An H atom (neighbours Zn at 1.67 Å (which has 3 O), Zn at 1.71 Å (4 O); nearest O at 2.44 and 2.55 Å) at interstitial H (charge -1; as H on metal; nearest metals Zn at 1.7 Å, Zn at 1.7 Å, Zn at 2.6 Å, Zn at 2.6 Å and Zn at 2.7 Å) in amorphous indium zinc oxide with an atomic In:Zn ratio of 1:3 was studied in LAK on r2SCAN geometries (remark: such values missed their lab check, which had only other elements; a learned potential made the glass; usually not the lowest form at this charge), where its C_Q (e²qQ/h) of ²H equals 0.051 MHz and its η (EFG) equals 0.51.

Within GGA-PBEsol, the band of the symmetric N-C stretch of CH3 bonded to N (mixed with the rock of CH3 bonded to N; one mode per cell) at the reacting site after the step Ge-H* + SiMe3(NMe2) → Ge-NMe2* + SiHMe3 on Ge(100)-(2×1)-H phase with all dimers doubly occupied as H–Ge–Ge–H (supercell cross-section 1.3 nm²) (remark: not checked against measurements; the product may have lower forms) is found to have an integrated IR absorption intensity per cell, polarised along the surface normal of 18 km/mol.

Ti/γ-TiAl(110) (Al-terminated) (cell cross-section 1.37 nm^2) was studied in r2SCAN+rVV10//rev-vdW-DF2 (remark: not checked against measurements; lies above a mixture of thinner and denser layers in rev-vdW-DF2; the energy of spin polarization is rev-vdW-DF2's; the slab's lower magnetic state isn't used), where its average formation energy per adsorbed species at 4.4 per square nanometre, referred to solid titanium equals 0.36 eV, its average formation energy per adsorbed species at 11.7 per square nanometre, referred to solid titanium equals 0.21 eV and its average formation energy per adsorbed species at 13.1 per square nanometre, referred to solid titanium equals 0.18 eV.

The reaction [C11H19O2]* + Hf(NMe2)4 → NMe2* + [C11H19O2]Hf(NMe2)3* (Hf(NMe2)4 = tetrakis(dimethylamido)hafnium) at a full inhibitor layer of 2,2,6,6-tetramethyl-3,5-heptanedione (enol) (bound by Hthd → C11H19O2* + ½ H2; 1.3 per nm²) on bare Cu(111) surface (simulation cell cross-section 1.48 nm²) was studied in r2SCAN+rVV10 (remark: not checked against measurements; an unconfirmed saddle), where its transition-state level, with the zero of energy at the separated reactants equals -1.29 eV.